Relaxed structures from a DFT study of these cases:
- a Ga dangling bond (backed by three N) with added NH2 near the interface of SiO2 on the polar faces of GaN
- a Ga dangling bond (backed by three N) near the interface of SiO2 on the polar faces of GaN

They can include metastable forms and reference structures, such as a clean host or a free molecule. Learned potentials proposed many of the starting structures, and made any amorphous part.

A periodic cell (Ga79H7N76O73Si33), relaxed in r2SCAN:
268
Lattice="11.4786 0 0 -0.4415 11.4701 0 0.483 -0.349 25.1699" pbc="T T T"
N 2.315 8.855 0.421
N 8.469 7.21 0.507
N 4.609 11.122 0.592
N 9.393 4.19 0.687
N 6.264 4.89 0.732
N 3.238 5.741 0.704
N 0.129 6.486 0.706
N 5.424 8.022 0.675
N 1.901 0.467 0.841
N 1.025 3.475 0.838
N 10.722 9.569 0.813
N 7.733 10.365 0.837
N 10.328 1.194 0.894
N 7.21 1.933 0.883
N 4.128 2.732 0.956
Ga 1.894 7.069 1.249
Ga 10.265 7.742 1.245
Ga 4.086 9.356 1.206
Ga 3.735 0.891 1.334
Ga 8.028 5.44 1.263
Ga 7.211 8.558 1.321
Ga 1.041 10.093 1.307
Ga 6.771 0.123 1.38
Ga 8.989 2.438 1.423
Ga 2.779 4.004 1.424
Ga 11.135 4.745 1.351
Ga 5.015 6.211 1.36
Ga 0.576 1.711 1.491
Ga 5.899 3.196 1.516
Ga 9.468 10.895 1.484
N 8.076 5.501 3.249
N 1.917 7.052 3.229
N 10.265 7.78 3.232
N 4.112 9.323 3.208
N 6.773 0.129 3.34
N 3.701 0.895 3.314
N 11.162 4.728 3.308
N 5.01 6.261 3.301
N 7.209 8.54 3.273
N 1.038 10.07 3.267
N 0.599 1.68 3.41
N 8.967 2.442 3.373
N 5.894 3.199 3.429
N 2.787 3.984 3.357
N 9.434 10.848 3.405
Ga 1.935 0.378 3.942
Ga 3.237 5.781 3.929
Ga 0.139 6.531 3.885
Ga 8.525 7.263 3.937
Ga 5.434 8.054 3.914
Ga 2.369 8.818 3.916
Ga 10.758 9.542 3.937
Ga 4.565 11.084 3.949
Ga 10.298 1.173 4.009
Ga 7.212 1.908 4.011
Ga 4.11 2.683 3.981
Ga 1.018 3.479 3.982
Ga 9.389 4.242 3.952
Ga 6.337 5.003 3.981
Ga 7.654 10.319 3.966
N 1.929 0.373 5.892
N 4.115 2.693 5.928
N 1.022 3.461 5.915
N 9.387 4.242 5.898
N 6.335 5.003 5.933
N 3.26 5.775 5.872
N 0.154 6.532 5.851
N 8.53 7.27 5.903
N 5.454 8.051 5.886
N 2.38 8.825 5.877
N 10.766 9.554 5.889
N 7.657 10.32 5.92
N 4.575 11.092 5.915
N 10.294 1.159 5.952
N 7.205 1.921 5.951
Ga 3.683 0.899 6.533
Ga 0.609 1.65 6.513
Ga 2.795 4 6.506
Ga 11.16 4.748 6.491
Ga 1.929 7.037 6.493
Ga 10.298 7.786 6.54
Ga 1.039 10.072 6.547
Ga 9.435 10.815 6.542
Ga 6.787 0.131 6.566
Ga 8.97 2.459 6.554
Ga 5.886 3.218 6.563
Ga 8.087 5.502 6.611
Ga 5.015 6.276 6.566
Ga 7.215 8.544 6.57
Ga 4.142 9.312 6.559
N 2.78 4.023 8.436
N 11.158 4.734 8.415
N 1.956 7.043 8.424
N 6.804 0.143 8.522
N 3.684 0.916 8.491
N 0.62 1.619 8.457
N 8.966 2.461 8.492
N 5.874 3.228 8.52
N 5.033 6.275 8.534
N 10.297 7.781 8.493
N 7.227 8.549 8.536
N 4.165 9.318 8.534
N 1.042 10.073 8.518
N 9.455 10.795 8.491
N 8.083 5.489 8.585
Ga 10.284 1.147 9.02
Ga 1.005 3.455 8.985
Ga 0.191 6.502 9.03
Ga 7.203 1.951 9.146
Ga 4.074 2.743 9.068
Ga 3.254 5.782 9.149
Ga 2.37 8.798 9.117
Ga 4.585 11.137 9.109
Ga 1.952 0.368 9.15
Ga 9.451 4.222 9.199
Ga 8.544 7.279 9.213
Ga 5.493 8.028 9.213
Ga 10.772 9.528 9.207
Ga 7.699 10.331 9.179
Ga 6.308 4.987 9.255
N 10.276 1.142 10.929
N 0.953 3.382 10.877
N 0.277 6.499 10.897
N 3.988 2.805 10.984
N 7.165 1.969 11.095
N 3.268 5.79 11.089
N 2.413 8.838 11.057
N 7.753 10.363 11.122
N 4.57 11.179 11.084
N 1.978 0.382 11.241
N 9.486 4.207 11.158
N 8.529 7.273 11.181
N 5.504 8.058 11.247
N 10.814 9.465 11.215
N 6.265 4.967 11.278
Ga 0.546 1.625 11.366
Ga 4.163 9.371 11.473
Ga 2.619 4.051 11.62
Ga 6.836 0.169 11.717
Ga 3.778 1.054 11.718
Ga 8.982 2.415 11.709
Ga 5.757 3.137 11.735
Ga 1.938 7.059 11.75
Ga 10.379 7.576 11.693
Ga 9.549 10.858 11.742
Ga 11.318 4.817 11.781
Ga 8.093 5.444 11.795
Ga 7.297 8.621 11.911
Ga 1.093 10.026 11.891
Ga 4.948 6.276 11.981
N 1.388 4.427 13.114
O 10.582 6.219 13.102
O 4.882 2.061 13.202
O 10.716 0.005 13.339
H 1.787 7.088 13.266
O 8.875 1.915 13.443
O 6.113 11.253 13.434
O 8.181 5.335 13.6
O 1.441 9.728 13.634
H 1.164 3.609 13.674
O 7.406 8.96 13.712
H 1.606 5.163 13.78
O 4.706 6.347 13.813
Si 9.707 0.838 14.317
Si 9.603 5.649 14.273
Si 6.971 10.346 14.453
Si 4.929 2.439 14.802
O 6.022 3.652 14.892
O 10.196 4.294 14.938
O 3.141 8.108 14.99
Si 2.313 9.505 14.952
O 3.42 10.702 14.982
O 8.272 11.195 14.976
O 3.451 2.969 15.225
Si 3.888 6.687 15.171
O 10.548 1.684 15.434
O 2.746 5.509 15.409
O 9.6 6.84 15.365
O 5.937 10.179 15.708
O 5.358 1.213 15.752
O 0.962 3.471 15.804
Si 10.844 3.197 15.94
Si 2.477 4.012 15.998
Si 4.631 11.094 15.99
O 7.33 5.839 16.07
Si 6.742 4.312 16.19
O 1.419 9.578 16.284
Si 8.469 6.947 16.492
O 4.751 6.768 16.581
O 7.862 3.279 16.715
O 8.097 8.516 16.695
O 10.401 9.904 16.884
O 5.592 4.428 17.333
O 10.29 3.338 17.473
Si 0.404 9.615 17.511
Si 8.923 9.659 17.514
O 4.146 10.842 17.508
O 2.706 4.037 17.568
O 7.986 10.957 17.729
Si 5.238 5.916 17.898
O 9.073 6.477 17.917
Si 8.768 3.186 18.067
O 0.452 8.186 18.301
O 0.846 10.811 18.535
O 6.563 6.417 18.732
O 8.522 1.808 18.857
Si 4.797 -0.142 19.037
Si 7.928 0.316 19.04
Si 2.717 4.85 18.954
O 4.038 5.795 18.971
O 9.293 9.192 19.03
O 8.312 4.349 19.11
O 1.418 5.803 19.124
Si 8.098 5.96 19.104
O 6.336 0.311 19.191
O 3.911 1.199 19.277
Si 0.95 7.295 19.561
O 2.791 3.668 20.034
O 3.944 10.08 20.009
Si 1.126 -0.152 20.076
O 2.243 8.019 20.208
O 1.596 1.375 20.346
Si 3.06 2.105 20.328
Si 9.365 10.101 20.376
O 8.07 11.065 20.379
O 8.569 6.603 20.5
O 10.615 11.12 20.474
O 11.209 7.112 20.635
Si 2.81 9.357 20.926
O 1.579 10.4 21.056
Si 9.76 7.356 21.305
O 9.469 8.942 21.485
O 3.944 2.191 21.675
O 5.357 0.039 22.32
O 3.23 8.915 22.438
Si 4.84 1.476 22.798
O 9.682 6.754 22.834
O 5.731 8.959 23.387
O 4.936 4.471 23.489
O 11.079 4.581 23.523
O 2.341 5.045 23.548
O 1.122 7.647 23.502
O 6.059 2.239 23.557
O 9.792 2.223 23.606
O 8.379 4.41 23.615
O 6.987 6.56 23.645
O 1.136 1.186 23.718
O 7.803 -0.249 23.787
O 4.289 6.91 23.787
O 8.32 8.634 23.83
Si 2.296 8.696 23.767
O 9.926 10.647 23.813
Ga 5.615 10.7 23.763
Ga 0.771 5.895 23.915
Si 8.54 7.049 23.941
O 1.658 10.199 23.865
O 3.716 1.029 23.95
Si 9.806 3.763 24.032
Ga 6.619 4.006 23.953
Ga 10.871 0.889 24.09
Si 3.792 5.382 24.076
Si 5.749 7.561 24.073
Si 8.459 10.169 24.236
Si 2.326 0.277 24.252
H 7.662 1.55 25.027
H 1.517 3.072 24.984
H 11.15 9.339 24.966
H 4.696 2.41 25.111

A periodic cell (Ga79H7N76O73Si33, charge +2), relaxed in HSE06:
268
Lattice="11.4786 0 0 -0.4415 11.4701 0 0.483 -0.349 25.1699" pbc="T T T"
N 2.319 8.847 0.445
N 8.472 7.204 0.515
N 4.612 11.111 0.611
N 9.399 4.184 0.713
N 3.239 5.731 0.726
N 0.133 6.478 0.731
N 5.426 8.012 0.693
N 6.263 4.88 0.751
N 10.725 9.56 0.831
N 1.904 0.457 0.866
N 10.332 1.187 0.92
N 7.212 1.923 0.904
N 1.027 3.468 0.87
N 7.736 10.352 0.86
N 4.125 2.723 0.98
Ga 10.266 7.735 1.244
Ga 4.088 9.348 1.21
Ga 3.738 0.879 1.337
Ga 8.027 5.434 1.254
Ga 1.897 7.064 1.254
Ga 7.213 8.546 1.319
Ga 1.043 10.083 1.31
Ga 6.773 0.111 1.381
Ga 8.991 2.43 1.425
Ga 2.78 3.997 1.44
Ga 11.138 4.738 1.363
Ga 5.016 6.204 1.362
Ga 0.58 1.702 1.502
Ga 5.898 3.185 1.519
Ga 9.472 10.885 1.488
N 1.915 7.05 3.248
N 10.264 7.778 3.245
N 4.107 9.316 3.223
N 3.698 0.885 3.332
N 11.163 4.722 3.339
N 8.074 5.498 3.255
N 5.005 6.258 3.312
N 7.207 8.534 3.281
N 1.035 10.064 3.282
N 6.769 0.117 3.35
N 0.6 1.678 3.438
N 8.966 2.435 3.387
N 5.89 3.19 3.44
N 2.784 3.977 3.39
N 9.434 10.84 3.42
Ga 1.934 0.366 3.937
Ga 9.379 4.237 3.939
Ga 3.236 5.784 3.922
Ga 0.136 6.533 3.875
Ga 8.522 7.261 3.925
Ga 5.432 8.052 3.906
Ga 2.366 8.817 3.918
Ga 10.757 9.539 3.938
Ga 4.563 11.073 3.946
Ga 10.295 1.164 3.999
Ga 7.209 1.894 3.996
Ga 4.11 2.668 3.975
Ga 1.015 3.473 3.991
Ga 6.333 4.998 3.96
Ga 7.653 10.311 3.958
N 1.921 0.363 5.905
N 7.201 1.906 5.944
N 4.114 2.676 5.944
N 9.374 4.237 5.904
N 6.323 4.999 5.921
N 3.253 5.781 5.884
N 0.143 6.537 5.864
N 8.525 7.272 5.902
N 5.447 8.052 5.891
N 2.368 8.826 5.896
N 10.765 9.556 5.907
N 7.654 10.317 5.926
N 4.565 11.081 5.925
N 10.294 1.152 5.96
N 1.019 3.461 5.976
Ga 6.775 0.12 6.549
Ga 3.671 0.875 6.532
Ga 0.601 1.618 6.488
Ga 8.96 2.443 6.525
Ga 5.896 3.211 6.526
Ga 2.826 4.005 6.461
Ga 11.13 4.768 6.45
Ga 5.017 6.279 6.54
Ga 1.917 7.043 6.484
Ga 10.283 7.794 6.529
Ga 9.427 10.811 6.535
Ga 8.067 5.51 6.577
Ga 7.208 8.544 6.553
Ga 4.132 9.304 6.557
Ga 1.033 10.071 6.565
N 11.14 4.732 8.44
N 1.931 7.044 8.429
N 6.781 0.129 8.518
N 3.653 0.885 8.502
N 0.626 1.646 8.5
N 8.953 2.442 8.466
N 5.88 3.22 8.489
N 2.796 4.019 8.461
N 5.023 6.272 8.519
N 10.283 7.788 8.499
N 7.22 8.549 8.531
N 9.455 10.811 8.5
N 8.056 5.5 8.555
N 4.142 9.302 8.55
N 1.031 10.097 8.561
Ga 1.016 3.466 8.66
Ga 10.289 1.164 9.025
Ga 4.105 2.691 8.995
Ga 0.171 6.519 9.013
Ga 7.192 1.931 9.11
Ga 9.383 4.207 9.12
Ga 3.251 5.812 9.105
Ga 2.347 8.799 9.128
Ga 7.691 10.332 9.148
Ga 4.567 11.117 9.104
Ga 1.924 0.393 9.244
Ga 6.289 4.978 9.219
Ga 8.527 7.277 9.192
Ga 5.488 8.025 9.189
Ga 10.762 9.538 9.195
N 10.28 1.183 10.908
N 4.019 2.711 10.903
N 0.223 6.461 10.888
N 7.144 1.938 11.067
N 9.376 4.185 11.059
N 3.256 5.791 11.058
N 2.381 8.777 11.09
N 7.75 10.358 11.104
N 4.544 11.135 11.097
N 8.515 7.258 11.179
N 5.497 8.042 11.224
N 10.801 9.471 11.244
N 1.932 0.408 11.325
N 6.221 4.941 11.252
Ga 2.899 4.038 11.532
Ga 4.138 9.327 11.462
Ga 6.814 0.14 11.688
Ga 3.762 1.003 11.74
Ga 8.94 2.395 11.662
Ga 5.772 3.099 11.724
Ga 11.036 4.854 11.718
Ga 10.349 7.593 11.675
Ga 9.534 10.881 11.663
Ga 8.03 5.441 11.768
Ga 1.889 6.999 11.768
Ga 0.393 1.46 11.905
Ga 7.282 8.618 11.887
Ga 1.102 10.006 11.924
N 0.823 3.39 12.03
Ga 4.966 6.287 11.971
N 1.809 3.75 13.074
O 10.6 6.098 13.101
O 10.935 0.291 13.224
O 4.816 2.108 13.189
H 1.711 6.812 13.281
O 6.632 -0.117 13.433
O 8.95 1.991 13.422
H 1.54 4.57 13.62
O 8.191 5.262 13.554
H 2.005 3.005 13.739
O 7.352 8.97 13.672
O 1.437 9.71 13.664
O 4.701 6.298 13.779
Si 9.791 0.928 14.282
Si 9.574 5.594 14.286
Si 7.03 10.385 14.404
Si 4.909 2.435 14.815
O 8.459 11.133 14.756
O 6.002 3.637 14.91
O 3.112 8.033 14.911
O 10.183 4.279 14.982
Si 2.341 9.457 14.962
O 3.503 10.601 14.959
Si 3.87 6.63 15.135
O 3.416 2.929 15.251
O 2.73 5.441 15.306
O 9.56 6.839 15.302
O 10.569 1.696 15.467
O 5.328 1.193 15.723
O 6.055 10.266 15.699
O 0.961 3.48 15.808
Si 10.851 3.208 15.993
Si 2.471 4.011 16.03
O 7.326 5.829 16.032
Si 4.676 11.069 15.987
Si 6.741 4.306 16.202
O 1.486 9.543 16.307
O 4.711 6.713 16.546
Si 8.462 6.938 16.475
O 7.874 3.287 16.715
O 8.132 8.51 16.694
O 10.459 9.837 16.859
O 5.599 4.424 17.343
O 10.292 3.34 17.509
Si 0.449 9.565 17.523
Si 8.987 9.635 17.513
O 4.184 10.809 17.493
O 2.713 4.096 17.577
O 8.088 10.965 17.694
Si 5.238 5.915 17.892
O 9.076 6.437 17.878
Si 8.759 3.188 18.084
O 0.499 8.135 18.299
O 0.862 10.77 18.538
O 6.576 6.437 18.682
O 8.516 1.804 18.845
Si 4.844 -0.192 19.034
Si 7.976 0.292 19.01
Si 2.749 4.856 18.997
O 4.058 5.814 18.981
O 9.355 9.187 19.027
O 6.389 0.235 19.143
O 8.291 4.35 19.114
Si 8.098 5.961 19.085
O 1.442 5.777 19.202
O 3.975 1.153 19.297
Si 0.966 7.277 19.596
O 2.874 3.637 20.016
O 3.991 10.029 20.001
Si 1.165 -0.164 20.071
O 2.245 8.017 20.239
O 1.63 1.371 20.294
Si 3.105 2.072 20.321
Si 9.407 10.094 20.377
O 8.121 11.062 20.351
O 8.572 6.615 20.468
O 10.666 11.093 20.499
O 11.207 7.113 20.643
Si 2.844 9.348 20.937
O 1.649 10.427 21.052
Si 9.752 7.353 21.3
O 9.463 8.936 21.485
O 3.938 2.162 21.696
O 5.372 0.04 22.339
O 3.24 8.911 22.456
Si 4.841 1.466 22.818
O 9.657 6.744 22.822
O 5.732 8.95 23.414
O 4.948 4.489 23.501
O 1.14 7.633 23.532
O 6.042 2.241 23.587
O 9.799 2.222 23.641
O 11.076 4.587 23.554
O 2.348 5.027 23.578
O 8.383 4.41 23.655
O 6.982 6.553 23.664
O 7.807 -0.256 23.83
O 1.143 1.176 23.759
O 4.28 6.913 23.821
Si 2.31 8.684 23.781
Ga 5.624 10.69 23.771
Ga 0.785 5.884 23.928
Si 8.534 7.04 23.943
O 8.32 8.626 23.85
O 1.67 10.185 23.893
O 9.928 10.639 23.854
O 3.726 1.007 23.977
Ga 6.621 4.001 23.958
Ga 10.875 0.881 24.104
Si 9.811 3.762 24.053
Si 3.797 5.379 24.093
Si 5.747 7.551 24.09
Si 2.333 0.263 24.273
Si 8.461 10.157 24.259
H 7.664 1.538 25.049
H 1.521 3.062 25.017
H 11.152 9.336 24.986
H 4.689 2.398 25.135

A periodic cell (Ga79H7N76O73Si33, charge +1, net moment 1 μB), relaxed in HSE06:
268
Lattice="11.4786 0 0 -0.4415 11.4701 0 0.483 -0.349 25.1699" pbc="T T T"
N 2.312 8.846 0.447
N 8.464 7.204 0.516
N 4.602 11.111 0.618
N 9.388 4.182 0.709
N 3.232 5.729 0.722
N 0.125 6.477 0.728
N 5.418 8.01 0.698
N 6.254 4.876 0.751
N 10.717 9.562 0.832
N 1.897 0.455 0.86
N 10.32 1.186 0.915
N 7.202 1.921 0.908
N 1.017 3.465 0.86
N 7.726 10.35 0.859
N 4.119 2.716 0.976
Ga 4.08 9.345 1.223
Ga 8.018 5.431 1.263
Ga 1.89 7.06 1.262
Ga 10.26 7.735 1.253
Ga 7.204 8.545 1.33
Ga 1.036 10.083 1.32
Ga 6.765 0.11 1.395
Ga 3.727 0.878 1.354
Ga 8.982 2.428 1.435
Ga 2.772 3.991 1.437
Ga 11.129 4.736 1.365
Ga 5.006 6.2 1.37
Ga 0.57 1.699 1.501
Ga 5.888 3.183 1.529
Ga 9.462 10.886 1.495
N 1.907 7.043 3.247
N 10.255 7.776 3.246
N 4.099 9.311 3.229
N 3.688 0.881 3.337
N 11.15 4.72 3.328
N 8.061 5.492 3.257
N 4.995 6.252 3.314
N 7.196 8.533 3.287
N 1.028 10.061 3.286
N 6.761 0.115 3.359
N 0.591 1.671 3.425
N 8.957 2.43 3.389
N 5.88 3.185 3.446
N 2.776 3.971 3.375
N 9.424 10.841 3.421
Ga 3.225 5.769 3.933
Ga 0.128 6.526 3.885
Ga 8.512 7.256 3.929
Ga 5.422 8.042 3.921
Ga 2.356 8.809 3.928
Ga 10.747 9.539 3.946
Ga 1.921 0.367 3.955
Ga 10.293 1.164 4.015
Ga 7.202 1.894 4.013
Ga 4.096 2.668 3.993
Ga 1.007 3.469 3.988
Ga 9.372 4.232 3.951
Ga 6.32 4.992 3.978
Ga 7.647 10.309 3.974
Ga 4.553 11.071 3.959
N 1.908 0.365 5.913
N 4.096 2.673 5.949
N 1.006 3.458 5.93
N 9.361 4.228 5.905
N 6.305 4.992 5.933
N 3.24 5.76 5.883
N 0.135 6.532 5.862
N 8.51 7.266 5.898
N 5.436 8.035 5.903
N 2.36 8.813 5.899
N 10.752 9.559 5.908
N 7.653 10.314 5.939
N 4.558 11.074 5.931
N 10.295 1.155 5.965
N 7.193 1.905 5.957
Ga 3.661 0.874 6.545
Ga 0.603 1.651 6.532
Ga 8.96 2.434 6.547
Ga 5.874 3.201 6.549
Ga 2.78 3.988 6.509
Ga 11.135 4.745 6.467
Ga 1.916 7.022 6.495
Ga 10.271 7.79 6.518
Ga 6.769 0.117 6.562
Ga 8.055 5.501 6.579
Ga 4.987 6.26 6.571
Ga 7.198 8.538 6.563
Ga 4.123 9.295 6.565
Ga 1.026 10.067 6.566
Ga 9.427 10.825 6.559
N 11.108 4.747 8.402
N 1.943 7.01 8.438
N 6.781 0.123 8.526
N 3.653 0.87 8.509
N 0.632 1.653 8.496
N 8.959 2.423 8.493
N 5.864 3.203 8.509
N 2.761 3.994 8.454
N 10.256 7.802 8.478
N 7.206 8.547 8.538
N 4.14 9.288 8.549
N 9.456 10.831 8.529
N 8.027 5.499 8.552
N 4.984 6.249 8.554
N 1.031 10.07 8.55
Ga 4.068 2.693 9.025
Ga 0.968 3.481 8.964
Ga 0.152 6.529 8.963
Ga 10.332 1.181 9.087
Ga 7.19 1.926 9.131
Ga 9.367 4.211 9.099
Ga 2.348 8.766 9.124
Ga 4.567 11.103 9.103
Ga 1.911 0.376 9.23
Ga 6.269 4.963 9.234
Ga 3.219 5.734 9.19
Ga 8.514 7.271 9.187
Ga 5.475 8.002 9.198
Ga 10.758 9.537 9.188
Ga 7.69 10.331 9.158
N 0.201 6.587 10.838
N 3.992 2.693 10.933
N 0.901 3.815 10.871
N 10.392 1.226 10.996
N 9.325 4.199 11.049
N 7.162 1.935 11.088
N 2.41 8.72 11.079
N 7.766 10.362 11.114
N 4.576 11.102 11.094
N 3.219 5.662 11.181
N 8.502 7.258 11.18
N 5.497 8.007 11.229
N 10.803 9.489 11.233
N 1.97 0.309 11.279
N 6.207 4.925 11.256
Ga 10.997 4.949 11.534
Ga 4.151 9.298 11.455
Ga 2.649 3.85 11.638
Ga 6.825 0.141 11.7
Ga 3.773 0.96 11.692
Ga 8.969 2.402 11.684
Ga 5.739 3.087 11.717
Ga 10.324 7.642 11.655
Ga 9.547 10.894 11.674
Ga 7.998 5.438 11.772
Ga 1.884 6.951 11.789
Ga 7.27 8.611 11.888
Ga 1.134 9.937 11.885
Ga 4.924 6.231 11.98
Ga 0.525 1.318 12.089
N 1.603 2.692 13.039
O 10.623 6.041 13.053
O 4.859 2.074 13.2
O 10.914 0.17 13.287
H 1.639 6.886 13.298
O 6.643 -0.141 13.444
O 8.981 1.95 13.441
H 1.02 3.309 13.602
O 8.2 5.249 13.555
O 1.459 9.722 13.648
O 7.381 8.96 13.675
H 2.169 2.239 13.76
O 4.784 6.344 13.801
Si 9.608 5.551 14.247
Si 9.793 0.88 14.317
Si 7.03 10.36 14.418
Si 4.945 2.418 14.81
O 8.433 11.123 14.831
O 6.034 3.624 14.907
O 3.146 8.048 14.915
Si 2.352 9.457 14.948
O 10.185 4.225 14.953
O 3.493 10.623 14.972
Si 3.908 6.642 15.125
O 3.458 2.918 15.255
O 2.778 5.446 15.253
O 9.607 6.788 15.283
O 10.601 1.661 15.48
O 5.362 1.183 15.739
O 6.038 10.222 15.701
O 0.974 3.488 15.766
Si 10.873 3.185 15.979
Si 2.49 4.024 15.962
O 7.349 5.82 16.03
Si 4.682 11.061 15.989
Si 6.764 4.297 16.193
O 1.487 9.524 16.292
Si 8.503 6.913 16.448
O 4.729 6.718 16.554
O 7.897 3.278 16.712
O 8.172 8.487 16.663
O 10.471 9.845 16.865
O 5.624 4.417 17.337
O 10.319 3.327 17.499
O 2.705 4.129 17.521
Si 0.464 9.562 17.515
Si 8.995 9.62 17.501
O 4.196 10.792 17.499
O 8.081 10.939 17.694
Si 5.257 5.907 17.885
O 9.1 6.424 17.866
Si 8.786 3.176 18.074
O 0.506 8.139 18.306
O 0.89 10.768 18.524
O 6.595 6.421 18.684
O 8.54 1.787 18.832
Si 4.854 -0.204 19.035
Si 7.985 0.281 19.005
Si 2.755 4.851 18.954
O 4.075 5.796 18.973
O 9.351 9.166 19.017
O 8.322 4.337 19.108
Si 8.122 5.949 19.072
O 6.398 0.235 19.151
O 1.453 5.775 19.188
O 3.979 1.137 19.29
Si 0.978 7.27 19.594
O 2.87 3.619 19.963
O 4.004 10.02 20.008
Si 1.177 -0.174 20.058
O 2.261 8.007 20.236
O 1.637 1.359 20.291
Si 3.11 2.065 20.303
O 8.132 11.05 20.346
Si 9.415 10.078 20.363
O 8.594 6.601 20.457
O 10.675 11.077 20.469
O 11.223 7.101 20.648
Si 2.853 9.338 20.939
O 1.652 10.413 21.043
Si 9.765 7.341 21.299
O 9.479 8.926 21.476
O 3.947 2.17 21.675
O 5.357 0.036 22.347
O 3.24 8.902 22.459
Si 4.832 1.469 22.813
O 9.652 6.741 22.822
O 5.728 8.952 23.422
O 4.941 4.489 23.498
O 1.136 7.634 23.53
O 6.036 2.241 23.578
O 9.797 2.225 23.628
O 8.374 4.407 23.648
O 11.067 4.59 23.552
O 2.344 5.031 23.57
O 6.977 6.557 23.665
O 7.796 -0.257 23.827
O 1.131 1.167 23.75
O 4.277 6.913 23.821
O 8.319 8.627 23.842
Si 2.307 8.683 23.786
O 9.915 10.64 23.846
Ga 5.612 10.693 23.786
Ga 0.78 5.884 23.934
Si 8.53 7.042 23.946
O 1.673 10.186 23.883
O 3.707 1.025 23.963
Ga 6.613 3.999 23.965
Ga 10.863 0.882 24.107
Si 9.802 3.762 24.053
Si 3.791 5.379 24.094
Si 5.742 7.553 24.097
Si 2.325 0.264 24.271
Si 8.451 10.158 24.26
H 1.509 3.061 25.009
H 11.145 9.336 24.988
H 7.654 1.534 25.054
H 4.687 2.384 25.132
